Computed values

Within rev-vdW-DF2, GeReS₂Se₂ (P3m1) is found to have a magnetic moment of 0.1 μB per atom.

Within DFT-PBEsol, AgCo (P6̄m2) is found to have a magnetic moment of 0.8 μB per atom.

In₂GeSiO₇ (Cm) (uniaxial strain ε = -1% along [100]) was studied in DFT-PBEsol, where its volume equals 12 Å³ per atom.

Au₄C₃ (R3̄m) was studied in PET-MAD-S 1.6 (machine-learned potential) (remark: doubtful: it relaxed to a cell whose proportions differ from the given one's by over 8%; without LO-TO splitting), where its highest zone-center phonon equals 493 cm⁻¹.

Within DFT-PBEsol, BaSrTi₂O₆ (Amm2) (using the BaSrHf₂O₆ cell parameters) is found to have a mean distance to the nearest neighbour of 2.051 Å and a mean distance from the Ti site to its 6 nearest neighbours of 2.071 Å.

In the lab, TiC (Fm-3m) shows a shear modulus of 186 GPa (single crystal, 298 K, carbon-deficient, C/Ti 0.91) and a Young's modulus of 430 GPa (whisker). Within PET-OMAD-S (machine-learned potential), zinc-blende TiC is found to have a shear modulus (Hill average) of 50.22 GPa, a Young's modulus (Hill average) of 136.7 GPa, an elastic constant C11 of 208.4 GPa, an elastic constant C12 of 140.9 GPa and an elastic constant C44 of 65.57 GPa.

Within DFT-PBE, Mg2SnSe3 (P-3m1) is found to have an electron effective mass of 0.26 electron masses.

Within MACE-MPA-0+D3(BJ) (machine-learned potential), Al₅P₂As₂Sb (R3m) is found to have a shear modulus (Hill average) of 34.33 GPa, a Young's modulus (Hill average) of 90.97 GPa, an elastic constant C11 of 139.3 GPa, an elastic constant C12 of 62.30 GPa, an elastic constant C13 of 56.53 GPa and an elastic constant C33 of 151.1 GPa.

Ba3W2O8 (R-3m) (on the lattice of Ba3Cr2O8) was studied in DFT-PBE, where its mean distance to the nearest neighbour equals 2.012 Å and its mean distance from the W site to its 4 nearest neighbours equals 1.832 Å.

Within DFT-PBE, Co₂PI (P6̄m2) is found to have a lattice constant a of 3.389 Å, a lattice constant c of 6.421 Å, a density of 7.167 g/cm³, a mean distance to the nearest neighbour of 2.419 Å, a shortest distance from P to its first shell of neighbours of 2.285 Å and a longest distance from P to its first shell of neighbours of 2.285 Å.

Within PW91, cubic Mo₄GaSe₈ (remark: doubtful: it includes the strain energy of another functional's geometry) is found to have a formation energy of -0.6 eV per atom.

Within GW (G0W0 from PBEsol), Li2TaNbS6 (R3) (+2% biaxial strain in the (0001) plane) is found to have a computed smallest direct gap of 1.653 eV.